First-principles data

## bilayer of α-In2Se3-type In2Te3 (fourfold side down) on α-In2Se3-type In2Te3 (fourfold side up) in AcBbA CbBaC stacking, stacking listed bottom to top, anions in uppercase
optB86b-vdW results
remark: not checked against measurements; sensitive to the choice of valence shells
interlayer spacing between the facing atomic planes: 3.137 Å

## bilayer of GaSe-type Ga2SSe (Se-Ga-Ga-S from the bottom) on HfS2 in AbC AccA stacking, site letters run upward, cations lowercase and anions uppercase, layers constrained to equal in-plane lattice constants
r2SCAN+rVV10 results
remark: not checked against measurements
interlayer spacing between the facing atomic planes: 3.175 Å
electrostatic potential step (vacuum above minus below): -172.8 mV
interlayer shear mode of rigid layers: 14.7 cm-1
interlayer breathing mode of rigid layers: 29.4 cm-1
electron transfer from the lower layer to the upper: -1.27 ×10¹² cm⁻²